r²SCAN + SOC gives monoclinic Na2ZnSi2S6 (space group Cc) a valence-band spin splitting Δv of 0.00 meV and an energy separation of the spin-split conduction bands of 1 meV.